DFT results

InGaZnO4 [P2/m], vacancy on the O sublattice, ordered-cation cell, O site, neighbours 3 In + 1 Zn, d_avg = 2.12 Å, M = 0 μB (q = +2), M = 1 μB (q = +1), metastable at q = +2 by hybrid DFT (HSE06) (remark: one charge is never the lowest (negative U)) => (+1/+2) level relative to the valence band maximum 2.60 eV, (+1/+2) level's depth below the conduction band minimum 0.42 eV
gas-phase ion-pair formation e⁻ + ScH(vinyl)2 → ScH(vinyl)⁺ + C2H3⁻ + e⁻ by PBE0-D3(BJ)//ωB97X-D3(BJ) (remark: not checked against measurements) => 0 K thermochemical limit for the reaction 8.98 eV
a free-standing (001) film of 8 cation layers cut from tetragonal (P42/nmc) Hf0.5Zr0.5O2, indexed on a 3.6 × 3.6 × 5.2 Å cell, Hf and Zr in alternate planes, in-plane lattice relaxed, with areas as cut, bare by r²SCAN+rVV10 (remark: not checked against measurements; the film left that phase as it relaxed, and what it became depends on the search) => effective coordination number (ECoN) of cation layer 1, counted from the surface (average of the two surfaces) 5.1, effective coordination number (ECoN) of cation layer 2, counted from the surface (average of the two surfaces) 6.3, effective coordination number (ECoN) of cation layer 3, counted from the surface (average of the two surfaces) 6.65, effective coordination number (ECoN) of cation layer 4, counted from the surface (average of the two surfaces) 6.7
Gd-doped rocksalt Al0.83Sc0.17N with 2.08% of the cation sites substituted, no applied stress, one SQS realization with cell contents Al39Sc8GdN48 by HSE06 on r²SCAN+rVV10 geometries (remark: the same calculation in r2SCAN+rVV10 missed its lab check) => total energy difference with respect to the wurtzite phase 236.7 meV per formula unit
bond-breaking step that turns adsorbed AlHF into adsorbed AlF plus hydrogen adatom on Al/Ni-terminated NiAl(110) by RPBE//rev-vdW-DF2 (remark: this method puts whole depositions too far uphill) => reaction energy E_rxn, non-interacting separate adsorbates -0.16 eV
clean RuAl(110), F atom (in FS; bonded to S) of reacted SF4 (split into FS (on Ru), F (on Al) and 2 × F (on Al and Ru)), areal coverage of 1.00 per square nanometer by RPBE ΔSCF on r²SCAN+rVV10 geometries (remark: not checked against measurements; other products may be lower) => F 1s BE shift (adsorbate-free surface's work function added, ref. average of the inequivalent S-bonded F atoms in SF4 gas) -5.53 eV
first intermediate in the aqueous cleavage of the Si-C bond of SiF3-CH3 (a cluster model of a low-k organosilicate) by HF2⁻, 3 further explicit waters, etchant at 1 mol/L, associative path; at this point: adduct by ωB97M-V/SMD//B3LYP-D4 => bond order (Wiberg) of the Si–C linkage to the departing fragment 0.79, IAO atomic charge at the Si centre 1.95 e, IAO partial charge of the leaving carbon atom -0.94 e
FeCl2(CO)2⁻(g) → FeCl2(CO)⁻(g) + CO(g) by ωB97M-V//ωB97X-D3(BJ) (remark: not checked against measurements) => ΔE_diss(0 K) 0.59 eV
free-standing HfO2 slab (parent phase: monoclinic P21/c, orientation: (-111), cation layers: 5), 2 substitutional (NH)_O per 44 Å² of each surface by r²SCAN+rVV10 (remark: not checked against measurements) => mean cation–N bond length for 4-coordinate N at the surface 2.11 Å, ⟨q_Bader⟩ of surface N_4c -1.70 e, ⟨dM–NH2⟩ for surface μ_2-NH2 2.29 Å, average Bader charge per surface NH2 group with 2 cation neighbors -0.62 e, mean cation–O bond length for 3-coordinate O at the surface 2.13 Å, ⟨q_Bader⟩ of surface O_3c -1.33 e
Si, substitutional Cr, defect conc. 1E20/cm³, zero charge, 2 unpaired e⁻ by r²SCAN + T-matrix and Boltzmann transport (remark: this method missed its lab check; leaves out scattering by the defect's spin or reorientation) => phonon thermal conductivity degradation (T = 300 K) 49 %, added lattice thermal resistivity Δ(1/κL) at 300 K 5.7 m K/kW
non-crystalline In–Ga–Zn oxide with [In]:[Ga]:[Zn] = 2:1:2, O atom (bonded to 2 In and 2 Zn at 2.07 to 2.16 Å), no defects, quench #1 by DFT (r2SCAN) (remark: such values missed their lab check; a learned potential made the glass) => ¹⁷O quadrupole coupling constant (C_Q) -1.65 MHz, EFG asymmetry parameter η 0.52
trimethylsiloxy-functionalized α-cristobalite SiO2(101) (2.4 OSiMe3 and 2.4 OH per nm²) with adsorbed CH3, coverage 0.61 per nm², reacted: CH4 (with H from the surface, unbound) by rev-vdW-DF2//r²SCAN+rVV10 (remark: not checked against measurements; one of several forms of this termination; other products may be lower) => ΔE_ads, reactive, from the gas phase (exothermic < 0) -0.41 eV